Simulation summary

rhombohedral Gd3InO6 (R-3) by r2SCAN -> elongation of the equilibrium crystal habit 1, flatness of the equilibrium crystal habit 1.04, percentage of total facet area from the dominant form in the equilibrium morphology 34 %, average surface energy of the equilibrium crystal shape 1.269 J m⁻², E_form (5 nm NP) -3.095 eV/atom, Wadell sphericity of the Wulff polyhedron 0.93
cubic Mn3Pt12In (Im-3m) by r2SCAN -> magnetization M 0.88 Bohr magnetons per atom
rhombohedral Cu2TeCl2 (R3) by r2SCAN+rVV10 -> bulk modulus K 26 GPa
epsilon-Fe3Ge by r2SCAN -> bulk modulus K 143 GPa